DFT results

We ran DFT (r2SCAN) on PtGe$_{64}$ (space group R$\bar{3}$m, #166) and found that its shear modulus G is 52 GPa and its E is 125 GPa.
When CaPtZn (space group Cmcm, #63) is calculated with DFT (r2SCAN), the shear modulus G is 36 GPa and the E is 96 GPa.
When Ag16Hg8PtGe7O32 (space group P1) is calculated with DFT (r2SCAN), the shear modulus G is 14 GPa and the E is 38 GPa.
We ran r2SCAN+rVV10 on Gd$_{2}$Te$_{5}$ (space group Cmcm, #63) and found that its shear modulus G is 26 GPa and its E is 66 GPa.
When Bi4Te5Se (space group C2/m) is calculated with r2SCAN+rVV10, the shear modulus G is 18 GPa and the E is 45 GPa.
When huntite-type TmAl$_{3}$(BO$_{3}$)$_{4}$ is calculated with r2SCAN+rVV10, the shear modulus G is 95 GPa and the E is 248 GPa.
We ran DFT (r2SCAN) on Ni$_{3}$IrSb$_{8}$ (space group P2/m, #10) and found that its shear modulus G is 51 GPa and its E is 131 GPa.
When rocksalt ErBi is calculated with r2SCAN+rVV10, the shear modulus G is 40 GPa and the E is 99 GPa.
When Pb7Ti8SiO24 (space group Cm) is calculated with DFT (r2SCAN), the shear modulus G is 40 GPa and the E is 100 GPa.
We ran DFT (r2SCAN) on Zr$_{3}$CoGa$_{3}$ (space group Cmcm, #63) and found that its shear modulus G is 71 GPa and its E is 178 GPa.
We ran DFT (r2SCAN) on CaNi$_{6}$Si$_{4}$ (space group P$\bar{6}$m2, #187) and found that its shear modulus G is 72 GPa and its E is 190 GPa.
We ran DFT (r2SCAN) on NaHf3N4 (space group C2/m) and found that its shear modulus G is 164 GPa and its E is 393 GPa.